Relaxed structures from a DFT study of one impact of a neutral 35 eV Ar atom on Si0.5Ge0.5(100)-(2×1), with one Cl on each dimer atom; incident along the normal, aimed at a point 0.1 Å from the highest atom, on a line that passes 0.10 Å from Cl 2.0 Å above the top and 0.75 Å from Ge at the top

They can include metastable forms, forms that only their symmetry keeps from distorting, and reference structures, such as a clean host or a free molecule. Many lattices were held, and may come from another functional. Learned potentials proposed many of the starting structures, and made any amorphous part.

A slab after an impact (16 Cl, 56 Ge, 32 H and 56 Si atoms), relaxed in r2SCAN with the first 64 atoms held:
160
Lattice="11.0667 11.0667 0 -11.0667 11.0667 0 0 0 25.2" pbc="T T F"
H -0.812 1.961 2.027
H 0.814 3.579 2.035
H -3.577 4.716 2.039
H 1.926 4.693 2.019
H -1.945 6.337 2.039
H 3.593 6.367 2
H -6.345 7.495 2.027
H -0.819 7.492 2.04
H 4.722 7.495 2.027
H -4.719 9.117 2.04
H 0.82 9.111 2.042
H 6.348 9.117 2.04
H -9.136 10.231 2.012
H -3.603 10.232 2.009
H 1.931 10.231 2.012
H 7.464 10.232 2.009
H -7.471 11.91 2.008
H -1.937 11.904 2.006
H 3.596 11.91 2.008
H 9.13 11.904 2.006
H -6.362 12.985 2.013
H -0.812 13.028 2.027
H 4.704 12.985 2.013
H 0.814 14.645 2.035
H -4.697 14.669 2.013
H 6.37 14.669 2.013
H -3.577 15.783 2.039
H 1.926 15.76 2.019
H -1.945 17.403 2.039
H 3.593 17.434 2
H -0.819 18.559 2.04
H 0.82 20.177 2.042
Si 0 2.767 2.954
Si -2.767 5.533 2.954
Ge 2.767 5.533 2.954
Si -5.533 8.3 2.954
Si 0 8.3 2.954
Si 5.533 8.3 2.954
Ge -8.3 11.067 2.954
Ge -2.767 11.067 2.954
Ge 2.767 11.067 2.954
Ge 8.3 11.067 2.954
Ge -5.533 13.833 2.954
Si 0 13.833 2.954
Ge 5.533 13.833 2.954
Si -2.767 16.6 2.954
Ge 2.767 16.6 2.954
Si 0 19.367 2.954
Si 1.383 1.383 4.337
Ge -1.383 4.15 4.337
Si 4.15 4.15 4.337
Si -4.15 6.917 4.337
Si 1.383 6.917 4.337
Si 6.917 6.917 4.337
Ge -6.917 9.683 4.337
Ge -1.383 9.683 4.337
Ge 4.15 9.683 4.337
Ge 9.683 9.683 4.337
Ge -4.15 12.45 4.337
Si 1.383 12.45 4.337
Ge 6.917 12.45 4.337
Ge -1.383 15.217 4.337
Si 4.15 15.217 4.337
Si 1.383 17.983 4.337
Si -4.08 15.284 4.703
Si 2.733 2.797 5.699
Ge -5.534 5.537 5.718
Si 0.044 5.513 5.691
Si -2.815 8.3 5.673
Ge 2.718 8.317 5.731
Si 8.263 8.296 5.705
Si -5.538 11.047 5.73
Si 5.547 11.054 5.702
Si 2.73 13.876 5.65
Si 0.048 16.598 5.713
Ge 2.755 19.348 5.744
Ge 0.002 0.044 5.764
Ge -2.74 2.745 5.783
Ge 5.372 5.683 5.822
Ge -0.001 11.113 5.762
Ge -2.626 13.68 5.885
Ge -1.404 6.9 6.972
Ge -6.932 12.461 7.041
Ge 4.113 12.452 6.968
Ge -1.419 17.95 7.022
Si 1.353 4.136 7.127
Si -4.133 4.166 7.056
Si -9.669 9.702 7.059
Ge -4.16 9.665 7.141
Si 1.388 9.72 7.076
Si 1.365 15.179 7.089
Si -1.358 1.401 7.221
Ge -6.909 6.918 7.218
Ge 6.897 9.682 7.156
Ge -4.144 15.245 7.251
Ge 4.021 7.053 7.36
Si -1.262 12.365 7.376
Si -2.791 5.551 8.361
Ge -0.016 8.315 8.362
Si -8.303 11.052 8.38
Si 2.771 11.074 8.369
Ge 5.532 13.84 8.353
Ge -0.003 19.38 8.363
Si -2.672 16.581 8.525
Si 0.027 2.765 8.569
Si -5.546 8.324 8.617
Ge 8.339 11.057 8.627
Ge -5.473 13.708 8.56
Si 0.023 13.942 8.587
Ge 2.703 16.56 8.57
Ge 2.682 5.473 8.66
Si 5.546 8.363 8.681
Ge -2.867 11.089 8.672
Si -4.11 6.861 9.823
Si -1.353 9.64 9.819
Si -9.629 12.368 9.825
Si 1.421 12.419 9.753
Si -4.086 17.94 9.844
Ge -1.424 4.241 9.853
Si -6.96 9.788 9.856
Si 4.067 9.799 9.888
Ge 6.821 12.485 9.922
Ge 4.202 15.168 9.905
Ge 1.264 18.002 9.93
Si -1.291 20.681 9.892
Ge 1.274 7.004 9.982
Ge -6.858 15.153 9.96
Ge -1.59 15.043 10.068
Ge -3.966 12.662 10.251
Si 0.366 10.716 10.963
Ge -3.328 3.338 11.107
Si -5.051 5.108 11.082
Ge -2.277 7.807 11.065
Ge -8.822 8.863 11.075
Ge 2.133 9.006 11.113
Si -10.587 10.604 11.058
Si -5.97 11.536 11.091
Si 5.006 11.538 11.132
Ge -7.785 13.217 11.131
Ge 3.253 13.259 11.087
Si -0.563 16.987 11.089
Ge -2.22 18.818 11.087
Si -0.557 6.051 11.155
Si -5.407 16.565 11.221
Cl 4.501 6.721 12.387
Cl -4.244 15.453 12.496
Cl -0.23 11.348 12.822
Cl -0.036 0.066 12.973
Cl -5.535 5.642 13
Cl -5.662 10.96 13.05
Cl -0.117 5.553 13.091
Cl 8.252 8.269 13.111
Cl -8.354 8.389 13.136
Cl -2.833 8.351 13.083
Cl 5.482 11.014 13.054
Cl 2.692 13.757 13.117
Cl -0.058 16.633 13.057
Cl -2.842 2.861 13.165
Cl -8.356 13.762 13.154
Cl 2.353 8.856 13.273
